Simulation summary

formula  symmetry  method  modulus of elasticity in shear [GPa]  elastic modulus [GPa]
Tc3N  P6_3/mmc  r²SCAN  179  459